First-principles data

When monoclinic GeSSeSn [P2_1/m, No. 11] (+2% biaxial strain in the (001) plane) is calculated with r²SCAN+rVV10, the maximum distance from Ge to its first-shell neighbors is 2.605 Å and the ε_⊥ (normal to the (001) plane) is -1.106 %.
We ran r²SCAN+D3(BJ) on In4PbGe3Te4 [Pm] (+0.75% biaxial strain in the (001) plane) and found that its maximum distance from Ge to its first-shell neighbors is 2.753 Å and its ε_⊥ (normal to the (001) plane) is -0.611 %.